Simulation summary

compound  symmetry  case  functional  remark  result  measured
scandium tungsten silicide Sc6WSi7  C2/c  far pair  HSE06  doubtful: it includes the strain energy of another functional's geometry  pair association energy (negative favors association) -0.184 eV  -
scandium sulfide Sc2S3  Fddd  -  HSE06  -  computed direct gap Eg,dir 2.038 eV  band gap 2.8 eV
Ti-Rh-Ag compound Ti4RhAg  P4/mmm  (110) slab, 4.2 Å film  r2SCAN+rVV10  -  work function φ 4.1 eV  -
lead cadmium sulfide PbCd7S8  Amm2  -  HSE06  -  computed largest Eg near the Fermi energy 1.395 eV; computed HOMO-LUMO gap 1.395 eV  -
tungsten titanium vanadium silicide W2Ti3V3Si8  Pmm2  Zr-on-W substitution (next to 6 Si, 2 Ti and 4 W), 1 in 4  r²SCAN  -  unit-cell edge length a 3.088 Å; cell length b 7.932 Å; lattice constant c 9.331 Å; average distance from the dopant site to its 12 nearest neighbors 2.836 Å; lattice volume change on a per-atom basis 1.716 %  -
barium magnesium fluoride Ba2MgF6  P-3m1  (10-10) slab, 5.0 Å film  HSE06  -  EA 0.6 eV  -
lanthanum iridium rhodium oxide La6IrRhO14  C2/m  -  PBEsol  doubtful  DOS within ~0.4 eV of EF 0.413 states/eV per atom; spin polarisation in the vicinity of the Fermi level 3.92 %; Hill-averaged shear modulus GH 58.07 GPa; Hill-averaged Young's modulus 150.2 GPa; highest Γ-point phonon frequency of the simulation cell 635.1 cm^-1; highest spin moment of any atom 0.972 Bohr magnetons  -
NaLaFeWO6  P21  Zr-on-La substitution, 1 in 4  r2SCAN+rVV10  doubtful: it includes the strain energy of another functional's geometry  substitution energy 1.8 eV  -
titanium vanadium carbide TiV2C  Cmcm  -  r²SCAN  -  volume 11 Å³/atom  -
CsIF6  R-3  -  PBEsol  -  Hill-averaged shear modulus GH 5.51 GPa; Hill-averaged Young's modulus 13.65 GPa; C11 19.18 GPa; C12 4.32 GPa; C13 2.80 GPa  -
Mg-Ir-Zn compound MgIrZn2  I4/mmm  -  r2SCAN+SOC  -  DOS within ~0.2 eV of EF 0.349 states/eV per atom; average band velocity magnitude at EF 6.821 10⁵ m/s  -
barium strontium oxide BaSr3O8  Pmm2  -  vdW-DF-cx  -  computed Eg 2.6 eV  -
H-phase Ti2AlN  -  Co-on-Ti substitution, 1 in 16  PET-OMat-S (machine-learned potential)  -  substitution energy 2.5 eV  -
Nb-Ir-Rh compound Nb4Ir3Rh  Pmmm  neutral Ir vacancy (next to 2 Ir, 8 Nb and 2 Rh), 32-atom cell  SOGGA  -  DOS within ~0.4 eV of EF 0.855 states/eV per atom  -
Ge11C  C2  -  PBEsol  -  Hill-averaged shear modulus GH 43.09 GPa; Hill-averaged Young's modulus 105.6 GPa; ν (Hill average) 0.225; HV (empirical estimate) 6.507 GPa; aggregate compressional wave velocity VP 4.505 km s⁻¹; S-wave velocity of the polycrystalline material 2.683 km s⁻¹  -
ZrPtS3Se  P3m1  Cl-on-S substitution (site 3 of 3), 1 in 12  rev-vdW-DF2  doubtful  net spin magnetic moment per cell 0.328 Bohr magnetons; highest spin moment of any atom 0.052 Bohr magnetons  -